Computed values

The reaction H(g) → H(surface) on initially clean rutile SnO2(110) slab after H adsorption to 9.3 H per nm² (1.29 nm² cell) was studied in HSE06//r2SCAN+rVV10 (remark: not checked against measurements; a rebuilt layer, which a real surface needn't reach; sensitive to the slab's thickness), where its mean energy of reaction for building up this coverage from zero equals -2.92 eV.
The reaction 1/2 S2(g) → S(surface) on initially bare NiSi(010) surface (Pnma, shortest axis b) at an adsorbed S coverage of 10.6 nm⁻² (1.13 nm² cell) was studied in RPBE//r2SCAN+rVV10 (remark: not checked against measurements; a rebuilt layer, which a real surface needn't reach; the starting surface has a lower form), where its mean energy of reaction for building up this coverage from zero equals -1.44 eV and its mean differential reaction energy over the coverage step from 7.1 per nm² to this coverage equals -0.61 eV.
The reaction F(g) → F(surface) on bare Ir(100) following fluorine adsorption, 3.4 × 10¹⁴ cm⁻² F added (1.18 nm² cell) was studied in RPBE//r2SCAN+rVV10 (remark: r2SCAN+rVV10 missed its lab check), where its mean energy of reaction for building up this coverage from zero equals -3.36 eV.
Within RPBE//r2SCAN+rVV10, the reaction N(surface) + 1/2 O2(g) → O(surface) + 1/2 N2(g) on initially bare (100) surface of ZrN after N→O exchange of 9.5 per nm² (0.84 nm² cell) (remark: not checked against measurements) is found to have a mean energy of reaction for building up this coverage from zero of -1.67 eV.
The reaction HCl(g) → Cl(surface) + 1/2 H2(g) on initially bare Ge(100), with buckled dimers (p(2×2)), after adsorbing 9.4 Cl per nm² (1.28 nm² cell) was studied in rev-vdW-DF2//r2SCAN+rVV10 (remark: r2SCAN+rVV10 missed its lab check on metals; a rebuilt layer, which a real surface needn't reach), where its mean energy of reaction for building up this coverage from zero equals -0.83 eV.
The reaction H(surface) + 1/2 F2(g) → F(surface) + 1/2 H2(g) on diamond(111), with one H on each top C atom, after replacing 18.3 H per nm² by F (0.88 nm² cell) was studied in rev-vdW-DF2//r2SCAN+rVV10 (remark: r2SCAN+rVV10 missed its lab check on metals), where its mean energy of reaction for building up this coverage from zero equals -1.58 eV.
Within RPBE//r2SCAN+rVV10, the reaction O(g) → O(surface) on initially bare Rh(111), after adsorbing 8.0 O per nm² (0.75 nm² cell) (remark: r2SCAN+rVV10 missed its lab check; r2SCAN+rVV10's magnetism here may be an artefact) is found to have a mean energy of reaction for building up this coverage from zero of -4.28 eV.
Within HSE06//r2SCAN+rVV10, the reaction O(surface) + Cl2(g) → 2 Cl(surface) + 1/2 O2(g) on originally bare (1-102) face of alpha-Al2O3 with 6.6 oxygen atoms removed per square nanometer and 2 Cl put in place of each (1.22 nm² cell) (remark: not checked against measurements; a rebuilt layer, which a real surface needn't reach) is found to have a mean energy of reaction for building up this coverage from zero of 0.22 eV.
The reaction HBr(g) → HBr(surface, split or whole) on restructured bare (001) surface of monoclinic ZrO2 following uptake of 11.2 HBr per nm² (1.07 nm² cell) was studied in HSE06//r2SCAN+rVV10 (remark: not checked against measurements; a rebuilt layer, which a real surface needn't reach), where its mean energy of reaction for building up this coverage from zero equals -0.97 eV and its mean differential reaction energy over the coverage step from 8.4 per nm² to this coverage equals -0.56 eV.
The reaction 1/2 Br2(g) → Br(surface) on initially bare 4H-SiC(11-20) slab + 1.9 Br nm⁻² (1.07 nm² cell) was studied in rev-vdW-DF2//r2SCAN+rVV10 (remark: r2SCAN+rVV10 missed its lab check on metals), where its mean energy of reaction for building up this coverage from zero equals -1.83 eV.
The reaction HF(g) → HF(surface, split or whole) on slab of GaN(0001) passivated with OH on ¾ of its uppermost Ga atoms and H2O on the remaining ¼, at an added HF coverage of 3.8 per nm² (1.05 nm² cell) was studied in RPBE//r2SCAN+rVV10 (remark: not checked against measurements; a rebuilt layer, which a real surface needn't reach; the polar slab has an unscreened field; the starting surface has a lower form), where its mean energy of reaction for building up this coverage from zero equals -1.16 eV and its mean differential reaction energy over the coverage step from 1.9 per nm² to this coverage equals -0.80 eV.
Within RPBE//r2SCAN+rVV10, the reaction O(surface) + H2S(g) → S(surface) + H2O(g) on initially bare amorphous InGaZnO4, after replacing 12.0 O per nm² by S (1.16 nm² cell) (remark: not checked against measurements; a rebuilt layer, which a real surface needn't reach; one patch of a glass that a learned potential made; the slab may be too thin) is found to have a mean differential reaction energy over the coverage step from 7.7 per nm² to this coverage of -0.36 eV.